clean NiAl(110) surface, surface Al atom (bonded to 6 Ni and 3 Al, and to O of the adsorbate; 0.2 Å above the adsorbate-free surface's top heavy atom) beside intact adsorbed Ti(OMe)4, surface coverage 1.08 nm⁻² by r2SCAN ΔSCF on r2SCAN+rVV10 geometries (remark: its lab check passed, but had no case like this; its calibration, in a metal, may not carry over) -> core-level Al 2p3/2 binding energy (from the Fermi level, calibrated to one measured line) 72.76 eV
atomic H adsorbed on W(110), with half a layer of O in threefold hollows (2×1), coverage of 0.88 nm⁻² by rev-vdW-DF2 -> shortest bond from adsorbate H to surface W 1.87 Å
InGaZnO4 (amorphous, low density, 4.75 g/cm³), Zn atom (bonded to 4 O at 1.91 to 2.07 Å), undefected host, quenched structure no. 7 by LAK on r2SCAN geometries (remark: such values missed their lab check; a learned potential made the glass) -> quadrupole coupling C_Q of ⁶⁷Zn -21.6 MHz
fluorite-type CoSi2, complex formed by a Co vacancy and Mo at the Co position (V(Co)–Mo(Co)), lowest-energy structure on the migration pathway by DFT-r2SCAN (remark: not checked against measurements) -> relaxation volume 6.2 Å³
reactant complex of the gas-phase abstraction Cu(acac)2 + CH3 → Cu(CH3C(O)CHC(CH2)O)(acac) + CH4, triplet; acac: acetylacetonate by PBE0-D3(BJ)//ωB97X-D3(BJ) (remark: not checked against measurements) -> enthalpy at 298 K relative to the separated reactants -16.1 kJ/mol
C in place of one Rh atom in the top plane of the Rh(110) surface, C relaxes off the site by r2SCAN+rVV10 on rescaled rev-vdW-DF2 geometries (remark: the same calculation in rev-vdW-DF2 missed its lab check on pure metals) -> substitution energy (C taken from gaseous CH4 minus 2 H2, Rh returned to solid Rh) 1.99 eV, segregation energy (from the like site 5.2 Å deep, negative if this site is favored) -1.53 eV
In-Ga-Zn oxide (amorphous, 3:1:2 metal atomic ratio), In atom (neighbours O at 2.16, 2.18, 2.19, 2.21, 2.29 and 2.36 Å; nearest metal In at 3.32 Å; 5.32 Å from the defect) at an O vacancy (charge +1; the missing O was bonded to 1 In and 2 Zn; nearest metals In at 2.0 Å, Zn at 2.1 Å, Zn at 2.2 Å, In at 3.3 Å and Ga at 3.5 Å) by DFT-r2SCAN (remark: a learned potential made the glass; this form is never the stable one in HSE06) -> net s spin on the atom (in its PAW sphere) 0.002 electrons, net p spin on the atom (in its PAW sphere) 0.000 electrons, net d spin on the atom (in its PAW sphere) 0.000 electrons
vanadium–niobium neutral-atom pair in isolation, lowest state found, referenced to the free atoms by scalar-relativistic PBE0 (remark: not checked against measurements) -> interaction energy (0.25 Å apart) 9751.2 eV, interaction energy (0.3 Å apart) 6487.4 eV, interaction energy (0.35 Å apart) 4345.8 eV, interaction energy (0.4 Å apart) 3007.1 eV, interaction energy (0.45 Å apart) 2158.8 eV, interaction energy (0.5 Å apart) 1585.2 eV